Calculated properties

Crystal & Case & Theory & Remark & Result \\
\hline
loss of one O atom from adsorbed WOF to the W(110) surface, leaving WF* and O* & - & r²SCAN+rVV10//rev-vdW-DF2 & this method puts whole depositions too far uphill & reaction energy (each species adsorbed separately) -0.24 eV \\
*Mo(CH₂CHCH₂) → *Mo + *CH₂CHCH₂ on Mo(110) & - & r²SCAN+rVV10//rev-vdW-DF2 & this method puts whole depositions too far uphill & reaction energy (each species adsorbed separately) -0.14 eV \\
reaction cyclo[C(CH3)(NCH3)N(CH3)Si]* → SiN(C(CH3)(NCH3))(CH3)* on Ru(10-11) & - & optB88-vdW//rev-vdW-DF2 & not checked against measurements; a pose with a barely broken bond is lower & reaction energy (each species adsorbed separately) -0.40 eV \\
a-HfO₂ with a surface OH coverage of 6.7 per nm² & reaction Hf(MeCp)2Me(OMe) → Hf(MeCp)2(OMe)* + Me* (Hf(MeCp)2Me(OMe) = methoxo(methyl)bis(methylcyclopentadienyl)hafnium), 1.19 nm² supercell & optB88-vdW//r²SCAN+rVV10 & not checked against measurements; one patch of a glass that a learned potential made; other bonds change too & reaction energy (from the separated reactants to the adsorbed products) -1.02 eV \\
amorphous SiO₂ with a methylated surface, used as a model of SiOCH, having 2.8 Si-CH₃ and 1.4 OH per square nanometer & reaction O-H* + SiH(NMe2)3 → O-SiH(NMe2)2* + HNMe2 (SiH(NMe2)3 = tris(dimethylamino)silane), 1.45 nm² supercell & HSE06-D3(BJ)//r²SCAN+rVV10 & not checked against measurements; one patch of a glass that a learned potential made; the gaseous product is hardly bound there; the slab may have a lower form & reaction energy (from the separated reactants to the adsorbed products) -0.67 eV \\
the reaction cyclo[C(CHC)CCCHCH]* → CCHCHC(C)CHC* on Ir(111) & - & r²SCAN+rVV10//rev-vdW-DF2 & not checked against measurements & reaction energy (each species adsorbed separately) -1.16 eV \\